Q: What does AM05 give for Li2CN2 (I4/mmm)?
A: The m_h* (harmonic average over directions) is 1.198 mₑ.

Task: estimate the LDA result for TlPF6 (R-3) (remark: doubtful).
Answer: m_h* (harmonic average over directions) 2.724 mₑ

Task: estimate the r2SCAN+rVV10+SOC result for TlInF2 (Imma) (remark: doubtful).
Answer: m_h* (harmonic average over directions) 0.947 mₑ

Q: What does optB88-vdW give for Al8NP7 (P-4m2)?
A: The m_h* (harmonic average over directions) is 0.514 mₑ.

Task: estimate the MS2 result for YTeCl (P4/nmm).
Answer: m_h* (harmonic average over directions) 0.379 mₑ

Task: estimate the LDA result for MgCd3Se3S (R3m).
Answer: m_h* (harmonic average over directions) 0.259 mₑ, frequency of the highest optical mode at Γ in the computed cell 328.2 1/cm and mixing energy relative to MgCd3S4 and MgCd3Se4 in the P-43m structure 4.084 meV atom⁻¹

Q: What does r2SCAN+D3(BJ) give for Li3PO4 (P-3m1) (remark: doubtful)?
A: The m_h* (harmonic average over directions) is 3.242 mₑ.

Q: What does PBEsol give for SnTaNbO6 (Cm)?
A: The m_h* (harmonic average over directions) is 1.850 mₑ.

Q: What does r2SCAN+D3(BJ) give for Lu3BiO4Br4 (I4mm)?
A: The m_h* (harmonic average over directions) is 1.150 mₑ, the frequency of the highest optical mode at Γ in the computed cell is 625.1 1/cm and the mixing energy relative to LuOBr and BiOBr in the P4/nmm structure is 13.98 meV atom⁻¹.

Q: What does r²SCAN give for MgCd3Zn3Se7 (R3m)?
A: The m_h* (harmonic average over directions) is 0.343 mₑ.

Q: What does r²SCAN give for In2BN2P (Imm2) (remark: doubtful: the gap is so narrow that the bands may be inverted)?
A: The m_h* (harmonic average over directions) is 0.115 mₑ.

Task: estimate the MS2 result for AcAgOTe (P4/nmm).
Answer: m_h* (harmonic average over directions) 0.352 mₑ

Q: What does r²SCAN give for B4PAsSb2 (I-42m)?
A: The m_h* (harmonic average over directions) is 0.223 mₑ.

Task: estimate the HLE17 result for NaIrSe2 (R3m).
Answer: m_h* (harmonic average over directions) 1.269 mₑ

Q: What does PBEsol give for BeZnTeSe (Pmc21)?
A: The m_h* (harmonic average over directions) is 0.367 mₑ, the Voigt–Reuss–Hill shear modulus is 33.81 GPa, the VRH-averaged elastic modulus E is 85.77 GPa, the frequency of the highest optical mode at Γ in the computed cell is 479.6 1/cm, the mixing energy relative to BeZnTe2 and BeZnSe2 in the Pmc21 structure is 37.43 meV atom⁻¹ and the isotropic Poisson ratio (VRH) is 0.268.

Q: What does PBEsol+D3(BJ) give for Cu2Bi2O2SSe (P4mm)?
A: The m_h* (harmonic average over directions) is 0.483 mₑ, the Voigt–Reuss–Hill shear modulus is 44.85 GPa, the VRH-averaged elastic modulus E is 117.8 GPa, the elastic tensor component C11 is 180.0 GPa and the elastic tensor component C12 is 85.40 GPa.

Task: estimate the HSE06 result for Sr2CdO3 (Imm2) (remark: doubtful).
Answer: m_h* (harmonic average over directions) 1.315 mₑ

Task: estimate the BEEF-vdW result for Mg2In2IBr3Cl2 (Fmmm) (remark: doubtful).
Answer: m_h* (harmonic average over directions) 0.669 mₑ

Task: estimate the PBEsol result for Mg6SiO8 (Fm-3m).
Answer: m_h* (harmonic average over directions) 2.454 mₑ, Voigt–Reuss–Hill shear modulus 112.1 GPa, VRH-averaged elastic modulus E 269.1 GPa, elastic tensor component C11 275.7 GPa and elastic tensor component C12 86.58 GPa

Task: estimate the r²SCAN result for CsKPdC2 (P3m1) (remark: doubtful).
Answer: m_h* (harmonic average over directions) 0.644 mₑ

Task: estimate the SCAN+rVV10 result for HgI2Br (P1) (remark: doubtful).
Answer: m_h* (harmonic average over directions) 1.814 mₑ

Task: estimate the rev-vdW-DF2 result for CdSb2 (Pna21).
Answer: m_h* (harmonic average over directions) 0.342 mₑ

Q: What does PBEsol give for NaLiZnSe2 (P3m1)?
A: The m_h* (harmonic average over directions) is 0.446 mₑ, the Voigt–Reuss–Hill shear modulus is 20.09 GPa, the VRH-averaged elastic modulus E is 50.78 GPa, the elastic tensor component C11 is 74.98 GPa and the elastic tensor component C12 is 28.84 GPa.

Q: What does LAK give for K4CdAs2 (R-3m)?
A: The m_h* (harmonic average over directions) is 2.033 mₑ.